Calculated properties

the reaction Rh(MeCp)(chd)* + H* → Rh(chd)* + MeCpH* on Rh(111) precovered with 10.2 H per nm² (1.57 nm² cell, MeCpH: 1-methylcyclopentadiene, chd: 1,3-cyclohexadiene) was studied in r²SCAN+rVV10//rev-vdW-DF2 (remark: the same calculation in rev-vdW-DF2 missed its lab check on clean surfaces' barriers; the path may rise further; the barrier may be too low, as DFT didn't follow the whole path; only an estimate, as no saddle converged; the slab's lower magnetic state isn't used), where its E_act vs. separately adsorbed reactants equals 0.62 eV.